β-Ga₂O₃, Cl–Fe complex (Cl_O–Fe_Ga), charge state +1, S = 5/2, at the O site coordinated by 3 Ga (mean bond length 1.91 Å) and the Ga site coordinated by 6 O (mean bond length 2.00 Å), approximately C1 symmetry; DD-PBE0 on HSE06 geometries; net spin on all the Cl atoms: 0.06 electrons; net spin on all the Fe atoms: 4.29 electrons; net spin on all the Ga atoms: 0.03 electrons; net spin on all the O atoms: 0.62 electrons
monoclinic ZrO2 (space group P21/c), Cl on O's site next to interstitial F, charge -1, spin 1/2, on the O site with 3 Zr at a mean 2.09 Å, about C1 symmetry; PBEsol on HSE06 geometries; net spin on all the Cl atoms: 0.01 electrons; net spin on all the F atoms: 0.01 electrons; net spin on all the O atoms: 0.29 electrons; net spin on all the Zr atoms: 0.69 electrons